the gas-phase dissociation GeCl2(NMe2) → GeCl2 + NMe2 | ωB97M-V//ωB97X-D3(BJ) (remark: not checked against measurements) | bond dissociation energy at 0 K: 1.15 eV